We ran HSE06 on r²SCAN geometries on an In atom (bonded to 5 O; 3.56 Å from the defect) at an O vacancy with one H 2.0 Å away (charge -1; as H on metal; the missing O was bonded to 1 In, 1 Ga and 1 Zn; the metals nearest to the vacant site are Zn at 1.6 Å, Ga at 1.7 Å, In at 2.3 Å, Zn at 3.4 Å and In at 3.4 Å) in amorphous In-Ga-Zn oxide (In:Ga:Zn = 5:1:6) (remark: such values missed their lab check, which had only other elements; a learned potential made the glass; it may ionize in a larger cell; metals trap two of the electrons, and in HSE06 such forms are almost never as stable as charge +1) and found that its nuclear quadrupole interaction constant C_Q(¹¹⁵In) is 157 MHz.
We ran r²SCAN on an In atom (bonded to 5 O at 2.10 to 2.26 Å) in amorphous In-Ga-Zn oxide (In:Ga:Zn = 3:1:1) (defect-free, quenched sample 8) (remark: such values missed their lab check, which had only other elements; a learned potential made the glass) and found that its nuclear quadrupole interaction constant C_Q(¹¹⁵In) is -165 MHz and its asymmetry parameter of the nuclear quadrupole interaction is 0.76.
When an In atom (bonded to 6 O at 2.08 to 2.41 Å) (the lower in coupling of 2 such) in amorphous indium-zinc oxide (2:1 In:Zn) (defect-free, quenched sample 7) is calculated with r²SCAN (remark: such values missed their lab check, which had only other elements; a learned potential made the glass), the nuclear quadrupole interaction constant C_Q(¹¹⁵In) is -327 MHz and the asymmetry parameter of the nuclear quadrupole interaction is 0.54.
When an In atom (with a share of the trapped electrons; neighbours O at 2.12, 2.19, 2.20 and 2.27 Å; nearest metal In at 2.77 Å; 3.79 Å from the defect) at interstitial H (charge -1; as a hydroxyl; nearest metals In at 2.4 Å, In at 2.5 Å, In at 2.5 Å, In at 2.6 Å and Ga at 3.0 Å) in amorphous indium-gallium oxide (2:1 In:Ga) is calculated with HSE06 on r²SCAN geometries (remark: such values missed their lab check, which had only other elements; a learned potential made the glass; metals trap two of the electrons, and in HSE06 such forms are almost never as stable as charge +1; includes a lasting rearrangement of the glass), the nuclear quadrupole interaction constant C_Q(¹¹⁵In) is -213 MHz and the asymmetry parameter of the nuclear quadrupole interaction is 0.13.
We ran LAK on r²SCAN geometries on an In atom (bonded to 6 O; 3.92 Å from the defect) at two interstitial H from a split H2 (charge 0; as one H on metal and a hydroxyl; the metals nearest to either H are In at 1.8 Å, Ga at 2.3 Å, In at 2.7 Å, In at 2.7 Å and In at 2.8 Å) in amorphous indium-gallium oxide (1:1 In:Ga) (remark: such values missed their lab check, which had only other elements; a learned potential made the glass) and found that its nuclear quadrupole interaction constant C_Q(¹¹⁵In) is -460 MHz.
We ran LAK on r²SCAN geometries on an In atom (bonded to 4 O; 3.25 Å from the defect) at an O vacancy holding one H (charge -1; as H on metal; the missing O was bonded to 1 In, 1 Ga and 2 Zn; nearest metals Ga at 1.9 Å, Zn at 2.1 Å, In at 2.4 Å, Zn at 2.6 Å and In at 3.3 Å) in amorphous mixed oxide of indium, gallium and zinc in the atomic proportions 1:1:4 (remark: such values missed their lab check, which had only other elements; a learned potential made the glass; it may ionize in a larger cell; metals trap two of the electrons, and in HSE06 such forms are almost never as stable as charge +1; the sign means little, as η is near 1) and found that its nuclear quadrupole interaction constant C_Q(¹¹⁵In) is 114 MHz.
When an In atom (bonded to 5 O; 2.88 Å from the defect) at an O vacancy (charge +2; the missing O was bonded to 2 In and 1 Zn; nearest metals Zn at 2.2 Å, In at 2.3 Å, In at 2.9 Å, Ga at 3.0 Å and In at 3.6 Å) in amorphous mixed oxide of indium, gallium and zinc in the atomic proportions 10:1:1 is calculated with LAK on r²SCAN geometries (remark: such values missed their lab check, which had only other elements; a learned potential made the glass), the nuclear quadrupole interaction constant C_Q(¹¹⁵In) is 372 MHz.
We ran r²SCAN on an In atom (bonded to 6 O at 2.10 to 2.39 Å) in amorphous mixed oxide of indium, gallium and zinc in the atomic proportions 1:2:1 (defect-free, quenched sample 8) (remark: such values missed their lab check, which had only other elements; a learned potential made the glass) and found that its nuclear quadrupole interaction constant C_Q(¹¹⁵In) is -117 MHz and its asymmetry parameter of the nuclear quadrupole interaction is 0.67.